Formula	Space group	Method	Remark	Result	measured
RuSc6TeSe	P-6	PET-OMAD-S (machine-learned potential)	-	Hill shear modulus 32.57 GPa; Hill-averaged Young's modulus 85.16 GPa; max. Γ phonon freq. (computed cell) 266.9 1/cm; ΔE_mix vs. P-62m Sc6RuSe2 and P-62m Sc6RuTe2 3.159 meV per atom; ν_VRH 0.307; longitudinal sound speed in the polycrystalline material 4.720 km/s	-
MnScCsBr6	P312	MACE-MPA-0 (machine-learned potential)	-	Hill shear modulus 5.81 GPa; Hill-averaged Young's modulus 15.44 GPa; C11 34.36 GPa; C12 19.31 GPa; C13 9.54 GPa; C33 13.04 GPa	-
BiSb3Se4Te2	Cm	PET-OMat-S+D3(BJ) (machine-learned potential)	-	Hill shear modulus 19.38 GPa; Hill-averaged Young's modulus 49.13 GPa; ν_VRH 0.267	-
SrRuPb2O6	P21/c	SevenNet-l3i5 (machine-learned potential)	-	Hill shear modulus 29.35 GPa; Hill-averaged Young's modulus 77.73 GPa; ν_VRH 0.324; longitudinal sound speed in the polycrystalline material 3.870 km/s; polycrystalline shear wave velocity 1.974 km/s; θD from elastic constants 264.6 K	-
Cu2Mg2Sc	P-1	MACE-MPA-0 (machine-learned potential)	doubtful: the cells may differ in a second way, such as a distortion that only some of them made, so their differences needn't come from the stated change	Hill shear modulus 27.26 GPa; Hill-averaged Young's modulus 70.81 GPa	-
GaLaTeSe	Pm	PET-MAD-S 1.6+D3(BJ) (machine-learned potential)	-	Hill shear modulus 27.62 GPa; Hill-averaged Young's modulus 70.51 GPa; ν_VRH 0.277; longitudinal sound speed in the polycrystalline material 3.772 km/s; polycrystalline shear wave velocity 2.096 km/s; θD from elastic constants 230.5 K	-
Pd2Pt2MoCr	Pmm2	MACE-MPA-0 (machine-learned potential)	-	Hill shear modulus 90.70 GPa; Hill-averaged Young's modulus 236.6 GPa; max. Γ phonon freq. (computed cell) 196.2 1/cm; ν_VRH 0.304; longitudinal sound speed in the polycrystalline material 4.846 km/s; polycrystalline shear wave velocity 2.570 km/s	-
Cs2AlH3F2	Amm2	PBEsol	-	Hill shear modulus 14.31 GPa; Hill-averaged Young's modulus 35.30 GPa; max. Γ phonon freq. (computed cell) 1484 1/cm; ΔE_mix vs. P4/mmm Cs2AlF5 and P4/mmm Cs2AlH5 24.17 meV per atom; ν_VRH 0.234; longitudinal sound speed in the polycrystalline material 3.428 km/s	-
Ga3AlNPAs2	Cm	PBEsol	-	Hill shear modulus 51.84 GPa; Hill-averaged Young's modulus 131.0 GPa; ΔE_mix vs. I-42m Ga4NPAs2 and I-42m Al4NPAs2 0.064 meV per atom; ν_VRH 0.263; HV (empirical estimate) 7.828 GPa; longitudinal sound speed in the polycrystalline material 5.791 km/s	-
Cu2Pt6Ca3Ba	R3m	SevenNet-0 (machine-learned potential)	-	Hill shear modulus 32.47 GPa; Hill-averaged Young's modulus 89.07 GPa; max. Γ phonon freq. (computed cell) 214.7 1/cm; ΔE_mix vs. R-3m Ca2Pt3Cu and R-3m Ba2Pt3Cu 17.16 meV per atom; ν_VRH 0.371; longitudinal sound speed in the polycrystalline material 3.776 km/s	-
HfPt3S8	C2/m	MACE-MPA-0+D3(BJ) (machine-learned potential)	-	Hill shear modulus 18.99 GPa; Hill-averaged Young's modulus 50.87 GPa; ν_VRH 0.339	-
Ga3In2As4Sb	Imm2	PET-OMat-S+D3(BJ) (machine-learned potential)	-	Hill shear modulus 30.58 GPa; Hill-averaged Young's modulus 77.95 GPa; ν_VRH 0.275; HV (empirical estimate) 4.618 GPa; longitudinal sound speed in the polycrystalline material 4.254 km/s; polycrystalline shear wave velocity 2.372 km/s	-
Ir8W	I4/mmm	PET-MAD-S 1.6 (machine-learned potential)	-	Hill shear modulus 188.5 GPa; Hill-averaged Young's modulus 460.8 GPa; C11 534.7 GPa; C12 114.6 GPa; C13 177.6 GPa; C33 481.2 GPa	-
RuTaZr	I4mm	MACE-MPA-0 (machine-learned potential)	-	Hill shear modulus 67.05 GPa; Hill-averaged Young's modulus 180.0 GPa; C11 340.1 GPa; C12 147.6 GPa; C13 141.0 GPa; C33 218.5 GPa	-
Cu3Ag5	R-3m	EAM (force field)	-	Hill shear modulus 37.84 GPa; Hill-averaged Young's modulus 102.5 GPa; C11 181.4 GPa; C12 91.15 GPa; C13 80.67 GPa; C33 193.4 GPa	-
SnGeC8	Cm	PET-MAD-S 1.6 (machine-learned potential)	-	Hill shear modulus 202.2 GPa; Hill-averaged Young's modulus 483.8 GPa; max. Γ phonon freq. (computed cell) 1090 1/cm; ν_VRH 0.196; longitudinal sound speed in the polycrystalline material 9.758 km/s; polycrystalline shear wave velocity 5.999 km/s	-
In5NP3As	Cm	PBEsol	-	Hill shear modulus 32.20 GPa; Hill-averaged Young's modulus 83.89 GPa; ν_VRH 0.302; HV (empirical estimate) 4.863 GPa; longitudinal sound speed in the polycrystalline material 4.617 km/s; polycrystalline shear wave velocity 2.458 km/s	-
Cu2GeS3	Cmc21	PBEsol	-	Hill shear modulus 36.47 GPa; Hill-averaged Young's modulus 95.81 GPa; ν_VRH 0.314; longitudinal sound speed in the polycrystalline material 5.419 km/s; polycrystalline shear wave velocity 2.824 km/s	Cu2GeS3 (high-temperature cubic, F-43m): longitudinal speed of sound 5.66 km/s (polycrystal, ultrasonic)
Pt2WTa5	P-4m2	PET-OMAD-S (machine-learned potential)	-	Hill shear modulus 94.09 GPa; Hill-averaged Young's modulus 249.2 GPa; max. Γ phonon freq. (computed cell) 253.5 1/cm; ΔE_mix vs. Pm-3n W3Pt and Pm-3n Ta3Pt -4.491 meV per atom; ν_VRH 0.324; longitudinal sound speed in the polycrystalline material 4.426 km/s	-
HfZr2Fe4Co5	P1	PET-OMat-S (machine-learned potential)	-	Hill shear modulus 59.61 GPa; Hill-averaged Young's modulus 154.5 GPa; max. Γ phonon freq. (computed cell) 331.9 1/cm; ΔE_mix vs. R-3m HfZr2Co9 and R-3m HfZr2Fe9 -7.474 meV per atom; ν_VRH 0.296; longitudinal sound speed in the polycrystalline material 4.782 km/s	-
CuYBaSe3	P21/m	PBEsol	-	Hill shear modulus 28.27 GPa; Hill-averaged Young's modulus 71.16 GPa; ν_VRH 0.259; longitudinal sound speed in the polycrystalline material 3.937 km/s; polycrystalline shear wave velocity 2.247 km/s; θD from elastic constants 250.8 K	-
GaPTe2Se2	P1	MACE-MPA-0 (machine-learned potential)	-	Hill shear modulus 8.70 GPa; Hill-averaged Young's modulus 22.43 GPa; ν_VRH 0.289; longitudinal sound speed in the polycrystalline material 2.547 km/s; polycrystalline shear wave velocity 1.388 km/s; θD from elastic constants 146.0 K	-
Nb3TaZr2N2	Imma	PET-OMat-S (machine-learned potential)	-	Hill shear modulus 60.37 GPa; Hill-averaged Young's modulus 163.6 GPa; max. Γ phonon freq. (computed cell) 539.4 1/cm; ΔE_mix vs. P4/nmm ZrNb2N and P4/nmm ZrTa2N -1.924 meV per atom; ν_VRH 0.355; longitudinal sound speed in the polycrystalline material 5.477 km/s	-
Ta2Mo5	R-3m	MACE-MPA-0 (machine-learned potential)	-	Hill shear modulus 111.2 GPa; Hill-averaged Young's modulus 297.7 GPa; C11 447.5 GPa; C12 224.0 GPa; C13 250.1 GPa; C33 418.2 GPa	-